Calculated properties

orthorhombic Sb2Se3 (space group Pnma), interstitial C / DD-RSH-CAM / nearest-neighbour C–Se distance, charge state +4 1.78 Å / nearest-neighbour C–Se distance, charge state +2 1.97 Å / nearest-neighbour C–Se distance, charge state -2 1.91 Å